Computed values

M08-SO predicts that Ag₂Ba₂SeTe₂ in C2/m, monoclinic has a theoretical band gap of 3.39 eV.
HSE06+D3(BJ) gives HfTe₂ (hafnium ditelluride) in P6₃mc, hexagonal (+1.6% biaxial strain in the (0001) plane) a theoretical band gap of 0.28 eV.
vdW-DF2 gives Mg₄SeTe₄Zn in I4̄m2, tetragonal a theoretical band gap of 1.49 eV.
r2SCAN meta-GGA predicts that MoPt₃ in Pm3̄m, cubic has a theoretical band gap of 0.00 eV.
HSE06 hybrid DFT predicts that ordered Sn₀.₅Si₀.₅O₂ in P321, trigonal has a theoretical band gap of 4.10 eV.
HSE06 hybrid DFT gives BaMoO4 in I41/a (at 16 GPa) a theoretical band gap of 5.60 eV. Experimentally, BaMoO4 (scheelite, I41/a) at ambient pressure has an optical gap of 4.3 eV (powder, solid-state synthesis at 900 C, crystallite size 154 nm, UV-Vis absorption).
HSE06 hybrid DFT predicts that wurtzite-derived beryllium silicon nitride (-1.5% biaxial strain in the (010) plane, other dimensions held) has a theoretical band gap of 6.49 eV.
rVV10 predicts that Br₄C₆O₆Ru₂ in C2/m, monoclinic has a theoretical band gap of 2.04 eV.